Simulation summary

crystal; system; functional; remark; ⁶⁹Ga principal hyperfine coupling constant (smallest in magnitude) [MHz]; intermediate-magnitude principal value of the ⁶⁹Ga hyperfine tensor [MHz]; ⁶⁹Ga principal hyperfine coupling constant (largest in magnitude) [MHz]
GaN (gallium(III) nitride); Mn dopant on a Ga site complexed with a Sc dopant on a Ga site, charge -1, spin 5/2, about Cs symmetry, nucleus: Ga with 4 N at 1.90 to 1.97 Å, 3.18 Å from the atom with the most spin, mean of 2 alike; HSE; the isotropic part lacks core polarization; 6.45; 7.23; 8.63